First-principles data

compound, space group, system, theory, remark, result
hexagonal HfB2, P6/mmm, "bound O–vacancy pair, with the vacancy on the Hf site,, O coordinated by 1 B", PBEsol on rescaled r2SCAN geometries, not checked against measurements, "vacancy trapping energy of interstitial oxygen neglecting zero-point energy (positive when trapping is favorable) 1.91 eV; E_b(O–vacancy) for interstitial O (positive = bound, incl. r²SCAN ZPE) 1.94 eV"
TaSi2, P6222, "O trapped at a vacancy of Si, O next to 1 Si", r²SCAN, not checked against measurements, vacancy trapping energy of interstitial oxygen neglecting zero-point energy (positive when trapping is favorable) 1.67 eV; ZPE-corrected binding energy of interstitial oxygen to the vacancy (positive for attraction) 1.68 eV